At the r²SCAN level, Ti₃Ta₃Al₂C₄ [P3m1] shows a N(E) within ~0.4 eV of EF of 0.303 states/eV per atom.

According to PBE, HfTi₆C₇ [R3̄m] (at a pressure of 12 GPa) has a N(E) within ~0.4 eV of EF of 0.158 states/eV per atom.

At the PBE level, La₂CoIn₅Ga₅ [I4̄m2] (biaxially strained by +1% in the (100) plane, cell otherwise fixed) shows a N(E) within ~0.4 eV of EF of 0.405 states/eV per atom, a ΔE vs. the undeformed cell of 1.470 meV atom⁻¹ and an avg. in-plane stress (+ = tension) of 0.911 GPa.

According to rev-vdW-DF2, TaMo₂ReS₈ [P2/m] (at a pressure of 3 GPa) has a N(E) within ~0.4 eV of EF of 0.491 states/eV per atom.

According to r²SCAN, Hf₇ZrC₈ [C2/m] (at a pressure of 10 GPa) has a N(E) within ~0.4 eV of EF of 0.119 states/eV per atom.

At the AM05 level, ZrV₅CN₅ [P3m1] (biaxially strained by +2% in the (0001) plane) shows a N(E) within ~0.4 eV of EF of 0.503 states/eV per atom.

According to r²SCAN, TaWO₅ [Pmma] has a N(E) within ~0.4 eV of EF of 0.254 states/eV per atom.

According to PBEsol, Hf₂Ta₃NbC₆ [Pm] (biaxially strained by -2% in the (001) plane) has a N(E) within ~0.4 eV of EF of 0.283 states/eV per atom, a ΔE vs. the undeformed cell of 18.25 meV atom⁻¹ and an avg. in-plane stress (+ = tension) of -13.04 GPa.

At the rev-vdW-DF2 level, HfZrTa₂Se₈ [P2/m] (biaxially strained by +1.5% in the (001) plane) shows a N(E) within ~0.4 eV of EF of 0.428 states/eV per atom, a ΔE vs. the undeformed cell of 4.619 meV atom⁻¹ and an avg. in-plane stress (+ = tension) of 2.104 GPa.

At the PBEsol level, Hg₄Cr₂As₃I₃ [Pm] (biaxially strained by +0.75% in the (100) plane) shows a N(E) within ~0.4 eV of EF of 0.240 states/eV per atom, a spin polarization near the Fermi level of 69.16 %, a maximum local spin moment of 3.772 Bohr magnetons, a ΔE vs. the undeformed cell of 0.261 meV atom⁻¹ and an avg. in-plane stress (+ = tension) of 0.274 GPa.

At the PBEsol level, CrN [I4/mmm] (remark: doubtful) shows a N(E) within ~0.4 eV of EF of 0.631 states/eV per atom.

At the LAK level, Zr3CN2 [C2/m] shows a N(E) within ~0.4 eV of EF of 0.264 states/eV per atom.

At the r2SCAN+D3(BJ) level, Pt₄SSe₄Te₃ [Cm] (biaxially strained by +1.2% in the (001) plane) shows a N(E) within ~0.4 eV of EF of 0.250 states/eV per atom, a ΔE vs. the undeformed cell of 2.118 meV atom⁻¹ and an avg. in-plane stress (+ = tension) of 1.328 GPa.

According to RPBE, TaWMoP3 [P-6m2] (P-6m2 order with 0% unlike pairs) has a N(E) within ~0.4 eV of EF of 0.372 states/eV per atom.

According to rSCAN, Nb₅P₆ [P6₃/mcm] has a N(E) within ~0.4 eV of EF of 0.452 states/eV per atom.

At the PBE level, CdMn2Te3 [P3m1] (-1% uniaxial strain along [0001]) shows a N(E) within ~0.4 eV of EF of 0.300 states/eV per atom, a maximum local spin moment of 4.084 Bohr magnetons, a ΔE vs. the undeformed cell of 0.414 meV atom⁻¹ and a uniaxial stress (tension positive) of -0.489 GPa.

At the TPSS level, B2 PtHf [Pm3̄m] shows a N(E) within ~0.4 eV of EF of 0.841 states/eV per atom.

At the r²SCAN level, V₃PdZn₈ [P4/mmm] (remark: not the ground state) shows a N(E) within ~0.4 eV of EF of 0.459 states/eV per atom, a spin polarization near the Fermi level of -41.14 % and a maximum local spin moment of 1.960 Bohr magnetons.

According to PBEsol, beta-pyrochlore CsW₂O₆ (biaxially strained by +2% in the (001) plane, cell otherwise fixed) (remark: doubtful) has a N(E) within ~0.4 eV of EF of 0.501 states/eV per atom.

According to GFN1-xTB (tight binding), TaNb3S8 [P2/m] (+2% biaxial strain in the (001) plane) has a N(E) within ~0.4 eV of EF of 0.957 states/eV per atom.

According to PBEsol, TaTiGe₂ [Immm] has a N(E) within ~0.4 eV of EF of 0.489 states/eV per atom.

According to optB86b-vdW, Th₂MnN₃ [C2/m] has a N(E) within ~0.4 eV of EF of 0.459 states/eV per atom and a maximum local spin moment of 2.020 Bohr magnetons.

At the AM05 level, Mo6AgS8 [R-3] (remark: doubtful) shows a N(E) within ~0.4 eV of EF of 0.531 states/eV per atom.

According to rev-vdW-DF2, Nb₂Si₆C₅Ge₃ [P3m1] has a N(E) within ~0.4 eV of EF of 0.299 states/eV per atom.